Computed values

formula  case  method  remark  result
diamond (carbon)  chlorine at a substitutional site, charge -1, spin 1, about C2v symmetry, nucleus: Cl with 4 C at 1.73 to 2.08 Å, part of the defect, 2.08 Å from the atom with the most spin  r2SCAN on HSE06 geometries  -  CQ(³⁵Cl) -57.6 MHz; ∫(ρ↑ − ρ↓) dV over the atom's Voronoi cell 0.354 electrons
alpha-aluminum(III) oxide  vacancy–chlorine defect pair (V_Al–Cl_O), charge +1, spin 1/2, about C1 symmetry, nucleus: Cl with 1 O at 1.67 Å and 2 Al at 2.55 to 2.57 Å, part of the defect, 2.26 Å from the atom with the most spin  HSE06  the ground state is unsure  CQ(³⁵Cl) -105 MHz; electric field gradient asymmetry parameter 0.31; ∫(ρ↑ − ρ↓) dV over the atom's Voronoi cell 0.177 electrons; spin-up minus spin-down s occupation in the atom's PAW sphere 0.012 electrons; p-projected spin magnetization within the atom's PAW sphere 0.147 electrons; atomic d spin population ρd (PAW sphere) 0.004 electrons
4H-carborundum  chlorine on the carbon site, 4H polytype, charge +2, spin 1/2, on the hexagonal site of C, about Cs symmetry, nucleus: Cl with 4 Si at 2.26 to 2.50 Å, part of the defect, 2.5 Å from the atom with the most spin  PBEsol on HSE06 geometries  -  CQ(³⁵Cl) 12.3 MHz; ∫(ρ↑ − ρ↓) dV over the atom's Voronoi cell 0.021 electrons